First-principles data

monoclinic HfO2 (P21/c), Pd on Hf's site, charge 0 | r2SCAN meta-GGA | net Bader charge of one hafnium atom located 3.1 Å from the centre of the defect 2.64 e | net Bader charge of one hafnium atom located 3.3 Å from the centre of the defect 2.65 e | 2-atom average of the Hf net atomic charge (Bader) at 3.4 Å from the defect center 2.65 e | net Bader charge of one oxygen atom located 3.4 Å from the centre of the defect -1.30 e | 2-atom average of the Hf net atomic charge (Bader) at 3.6 Å from the defect center 2.65 e | net Bader charge of one oxygen atom located 3.6 Å from the centre of the defect -1.29 e